Computed values

(110)-oriented tetragonal intermetallic Ta3Au surface [P4/mmm], 4.8 Å thin film | hybrid DFT (HSE06) | theoretical bandgap energy: 0.00 eV; vs expt.: bulk Ta3Au (A15, Pm-3n): band gap 0 eV (a metal, no gap)
(100)-oriented tetragonal intermetallic IrAu2Zn5 surface [I4/mmm], 4.0 Å thin film | DFT-PBEsol (remark: doubtful: the cells may differ in a second way, such as a distortion that only some of them made, so their differences needn't come from the stated change) | surface energy per unit area: 1.14 J m⁻²
tetragonal LaAgMoWO8 [I-4] | DFT (LDA) (remark: doubtful) | effective mass of electrons: 1.77 m0
(100)-oriented tetragonal PuOCl surface [P4/nmm], 3.9 Å thin film | DFT (r2SCAN) | maximum local spin moment: 4.988 μB
trigonal MgCdS2 (magnesium cadmium sulfide) [P3m1], Mn_Cd center (site 2 of 3), 1 of 9 replaced | DFT-PBEsol | net spin magnetization integrated over the cell: 5 μB | maximum local spin moment: 4.141 μB
(100)-oriented orthorhombic MgZn4S4Se surface [Imm2], 3.9 Å thin film | hybrid DFT (HSE06) | theoretical minimum vertical band gap: 3.676 eV
monoclinic InCoTiSe3 (indium cobalt titanium selenide) [P2_1/m], Co_i (q = 0) center, supercell size: 36 atoms, reference: pure elements | DFT-PBEsol | energy of formation: 0.56 eV
(100)-oriented tetragonal intermetallic MgAuZn2 surface [I4/mmm], 10.1 Å thin film | HISS+SOC (remark: doubtful) | electron work function: 4.20 eV
tetragonal Mg4SeSTe2 [I-4] | SCAN+rVV10 | average volume per atom: 28.3 Å³/atom
tetragonal intermetallic CoAgAl [I4mm] | hybrid DFT (HSE06) | theoretical bandgap energy: 0.00 eV
monoclinic Nb2TiC3 (niobium titanium carbide) [C2/m], (010) face, 9.3 Å thin film | DFT (r2SCAN) | electron work function: 3.74 eV
tetragonal intermetallic CaMgY2 [P4mm] | DFT (r2SCAN) | near-Fermi-level density of states (DOS, window half-width ≈ 0.4 eV): 1.289 states/eV per atom
cubic Rb2NbCl6 (rubidium niobium chloride) [Fm-3m], Te_Cl center, 1 of 24 replaced | PET-OMat-S (machine-learned potential) | ΔE_sub: 2.03 eV
monoclinic Ba2SnPbOs2O12 [C2] | DFT (r2SCAN) | average distance between Pb and its 6 nearest neighbours: 2.313 Å | average distance between Sn and its 6 nearest neighbours: 2.078 Å
trigonal RhNi3Se8 (rhodium nickel selenide) [P-3m1], two-dimensional crystal, 1L | DFT (LDA) (remark: doubtful: it includes the strain energy of another functional's geometry) | E_f: -0.13 eV/atom
rhombohedral LiCrSe2 (lithium chromium selenide) [R-3m] | OFR2 (remark: doubtful: it includes the strain energy of another functional's geometry) | E_f: -0.94 eV/atom